compound	system	theory	remark	result
bare amorphous InGaZnO4	Ga atom (bonded to 3 C, and to O of the surface) of intact adsorbed GaMe3, coverage 0.86 per nm²	r²SCAN ΔSCF on r²SCAN+rVV10 geometries	not checked against measurements; one small patch, and a learned potential made the glass; at best metastable, as a reacted form is lower	Ga 2p3/2 BE shift vs. Ga with 3 C neighbors in gaseous Me3Ga -0.96 eV; initial-state part of the Ga 2p3/2 shift (relative to Ga bonded to 3 C in gaseous GaMe3) 0.35 eV; final-state (screening) part of the Ga 2p3/2 shift (relative to Ga bonded to 3 C in gaseous GaMe3) -1.31 eV
clean GaN(10$\bar{1}$0)	surface Ga atom (bonded to 3 N, and to O of the adsorbate; level with the adsorbate-free surface's top heavy atom) beside the adsorbed product of the step MoO2Cl2 → MoO2Cl* + Cl*, surface concentration Γ = 1.01 nm⁻²	HSE06 ΔSCF on r²SCAN+rVV10 geometries	its lab check passed, but had no case like this; the product may have lower forms	Ga 2p3/2 core-level shift with respect to the substrate line 0.19 eV